r²SCAN run on SrCa(O2)2 [C2/m], (20-1) surface, ending in O over Ca, from the bulk band edges finished: ionization energy = 4.64 eV